DFT results

r²SCAN gives hexagonal ScIn₃O₆ in P6/mmm a volume of 12.8 Å^3/atom.